Calculated properties

regular Si-Si bond near the nitrided SiO₂/Si(001) interface, 1.2 Å into the Si from interface 1, total charge 0, reaction: Si-Si + HCl → Si-Cl + H-Si
functional: RPBE
remark: one path at one site in one model; a route with other bond changes is lower; more than one step, with one saddle converged; not checked against measurements
energy of the transition state with respect to the neutral site plus free HCl: 2.21 eV

an O vacancy near the interface of HfO2/SiO2 on Si(001), 0.3 Å into the Si from interface 1, the upper (001) face of Si against SiO2, total charge 0, reaction: among the atoms of Si-Si + HCl, a step that breaks Si-Si, Hf-Cl and O-H and forms Si-H, Si-Cl and Si-H
functional: r2SCAN+rVV10
remark: one path at one site in one model; a more direct path may be much lower; an end point may not be fully relaxed; more than one step, with one saddle converged; not checked against measurements
energy of the transition state with respect to the neutral site plus free HCl: 0.51 eV